Mg4PdCu (space group I422) was studied in DFT (r2SCAN), where its ε′(633 nm) equals -21 and its absorptive part ε2 of the complex permittivity for 633 nm light equals 13.
LaPdGe3 (space group I4mm) was studied in DFT (r2SCAN), where its ε′(633 nm) equals -2.6 and its absorptive part ε2 of the complex permittivity for 633 nm light equals 27.
Within DFT (r2SCAN), LaCu2Zn (space group Pnma) is found to have an ε′(633 nm) of -4.5 and an absorptive part ε2 of the complex permittivity for 633 nm light of 22.
Within r2SCAN+rVV10, La4CSb2 (space group I4/mmm) is found to have an ε′(633 nm) of 8.2 and an absorptive part ε2 of the complex permittivity for 633 nm light of 8.7.
Within DFT (r2SCAN), Ca3Au2Zn2P4 (space group P-3m1) is found to have an ε′(633 nm) of 16 and an absorptive part ε2 of the complex permittivity for 633 nm light of 3.7.
Within r2SCAN+rVV10, InHf2Te4 (space group P2/m) is found to have an ε′(633 nm) of 4.5 and an absorptive part ε2 of the complex permittivity for 633 nm light of 10.
Hf2Cu2Ga3 (space group C2/m) was studied in DFT (r2SCAN), where its ε′(633 nm) equals 3.2 and its absorptive part ε2 of the complex permittivity for 633 nm light equals 20.
Ni2TaIn (space group P4/mmm) was studied in DFT (r2SCAN), where its ε′(633 nm) equals 12 and its absorptive part ε2 of the complex permittivity for 633 nm light equals 15.
CaRu2Al10 (space group Cmcm) was studied in DFT (r2SCAN), where its ε′(633 nm) equals 13 and its absorptive part ε2 of the complex permittivity for 633 nm light equals 30.
Within r2SCAN+rVV10, Ag2PSe5 (space group P1) is found to have an ε′(633 nm) of 9.5 and an absorptive part ε2 of the complex permittivity for 633 nm light of 4.0.
Within DFT (r2SCAN), Mg3Pd12Ag (space group P4/mmm) is found to have an ε′(633 nm) of -8.5 and an absorptive part ε2 of the complex permittivity for 633 nm light of 16.
Within DFT (r2SCAN), CaPt5Ge2 (space group Immm) is found to have an ε′(633 nm) of -0.27 and an absorptive part ε2 of the complex permittivity for 633 nm light of 22.